monoclinic copper tantalum oxide (CuTaO3) (C2/m); AMSET without the carriers' screening of phonons (r2SCAN's bands fitted to HSE06's, with spin-orbit coupling); AMSET hole drift mobility at T = 300 K 2 cm²/(V s); p-type PF_max (AMSET, 300 K) 1.3 μW/(cm K²); p-type Seebeck coefficient S (10¹⁹ cm⁻³, 300 K, AMSET) 579 uV/K; peak p-type ZT at 300 K with an assumed lattice thermal conductivity 0.04; hole mobility μh at 300 K along the second-highest-mobility axis (AMSET) 2 cm²/(V s); intrinsic hole–polar-phonon scattering rate at 300 K 10.9 per ps
hexagonal potassium copper telluride (KCuTe) (P63/mmc); HSE06 hybrid DFT; calculated smallest direct gap 1.61 eV; calculated density 4.35 g/cm3; ΔE vs. competing phases -44 meV/atom
tetragonal Ag2 Mg1 Se4 Si1 (I-4); r2SCAN+rVV10; V/N 25 Å³ per atom
monoclinic barium zirconium oxide (BaZr5O11) (P21/c); r2SCANh; high-frequency dielectric constant ε∞ 3.89; lowest zone-centre optical mode frequency 52 cm-1; highest phonon frequency at Γ with the non-analytical term correction 827 cm-1